[r2SCAN+D3(BJ)] rhombohedral bismuth bromide BiBr3 (#148): directionally averaged hole effective mass (harmonic mean) = 5.203 m0, isotropic shear modulus μ (Hill approximation) = 5.69 GPa, Young's modulus (Voigt–Reuss–Hill average) = 14.54 GPa, C11 = 22.56 GPa, C12 = 9.85 GPa
[r2SCAN+D3(BJ)] tetragonal zirconium platinum arsenide Zr3Pt4As4 (#121): directionally averaged hole effective mass (harmonic mean) = 0.284 m0
[PBEsol] trigonal strontium calcium arsenide SrCa2As2 (#164): directionally averaged hole effective mass (harmonic mean) = 0.495 m0, isotropic shear modulus μ (Hill approximation) = 21.70 GPa, Young's modulus (Voigt–Reuss–Hill average) = 55.01 GPa, C11 = 72.17 GPa, C12 = 32.51 GPa
[LDA] orthorhombic CS2 (#64) (remark: doubtful: it relaxed to a cell whose proportions differ from the given one's by over 8%): directionally averaged hole effective mass (harmonic mean) = 0.884 m0
[r2SCAN] HfGe2SiO8 (Cmmm): directionally averaged hole effective mass (harmonic mean) = 1.710 m0
[r2SCAN] rhombohedral Pb5Cd2Se2Te5 (#160): directionally averaged hole effective mass (harmonic mean) = 0.379 m0
[PBEsol+D3(BJ)] rhombohedral sodium cadmium iodide NaCdI3 (#148), (0001)-plane biaxial strain: +2%: directionally averaged hole effective mass (harmonic mean) = 1.631 m0
[mBJ] reidite (ZrSiO4) (I41/a), +1.5% biaxial strain in the (110) plane: directionally averaged hole effective mass (harmonic mean) = 1.862 m0
[r2SCAN] Ca2LaTaO6 (R-3): directionally averaged hole effective mass (harmonic mean) = 2.971 m0, isotropic shear modulus μ (Hill approximation) = 64.19 GPa, Young's modulus (Voigt–Reuss–Hill average) = 166.2 GPa, C11 = 251.5 GPa, C12 = 115.7 GPa
[r2SCAN+D4] triclinic C9H11ClN2O (#2) (remark: doubtful): directionally averaged hole effective mass (harmonic mean) = 1.950 m0
[MS2] rhombohedral YGaB2O6 (#148): directionally averaged hole effective mass (harmonic mean) = 2.335 m0
[PBEsol] monoclinic potassium strontium cadmium telluride K2SrCd2Te4 (#12), (010)-plane biaxial strain: -2.4% (remark: doubtful): directionally averaged hole effective mass (harmonic mean) = 0.641 m0
[optB88-vdW] monoclinic potassium lanthanum yttrium oxide K2LaYO4 (#10): directionally averaged hole effective mass (harmonic mean) = 1.191 m0
[rVV10] orthorhombic Pb3CdSSe3 (#44): directionally averaged hole effective mass (harmonic mean) = 0.236 m0
[r2SCAN] trigonal barium strontium titanium oxide BaSr2Ti3O9 (#164), +2.4% biaxial strain in (0001), no Poisson relaxation: directionally averaged hole effective mass (harmonic mean) = 1.271 m0, strain-induced change in total energy = 17.90 meV/atom, mean biaxial stress (tension positive) = 9.707 GPa
[vdW-DF2] monoclinic PSeCl (#11): directionally averaged hole effective mass (harmonic mean) = 1.331 m0, median optical transition energy = 3.340 eV
[rMGGAC] monoclinic C5FeS5 (#15), under an applied pressure of 6 GPa: directionally averaged hole effective mass (harmonic mean) = 1.270 m0
[r2SCAN] orthorhombic K2TlPO4 (#44), (001)-plane biaxial strain: -0.75% (remark: doubtful): directionally averaged hole effective mass (harmonic mean) = 1.309 m0
[r2SCAN] triclinic AlGa4NP4 (#1), (001)-plane biaxial strain: -0.8%: directionally averaged hole effective mass (harmonic mean) = 0.355 m0, strain-induced change in total energy = 1.466 meV/atom, mean biaxial stress (tension positive) = -1.621 GPa
[r2SCAN] hexagonal BaGe3O4 (#190), +2.4% biaxial strain in (10-10), no Poisson relaxation: directionally averaged hole effective mass (harmonic mean) = 0.897 m0, strain-induced change in total energy = 7.070 meV/atom, mean biaxial stress (tension positive) = 2.883 GPa
[rSCAN] rhombohedral cadmium bismuth sulfide CdBi2S4 (#166): directionally averaged hole effective mass (harmonic mean) = 1.609 m0
[HSE06] monoclinic C8H32B6CrO2 (#14), under an applied pressure of 4.5 GPa (remark: not the ground state; doubtful: the run may have ended in a false, metastable or unconverged electronic or spin state): directionally averaged hole effective mass (harmonic mean) = 7.789 m0, largest local spin magnetic moment μ_spin = 1.594 μ_B
[LDA] triclinic C4H10N4O2 (#2), under an applied pressure of 2 GPa (remark: doubtful: the cell may not be fully relaxed): directionally averaged hole effective mass (harmonic mean) = 6.366 m0
[r2SCAN+D3(BJ)] monoclinic C2H9N11O8 (#15), under an applied pressure of 0.5 GPa (remark: doubtful: two programs disagree under rVV10): directionally averaged hole effective mass (harmonic mean) = 5.722 m0